Simulation summary

formula	theory	μ_spin(Re) [μ_B]
pyrochlore Cd2Re2O7	revTPSS	0.00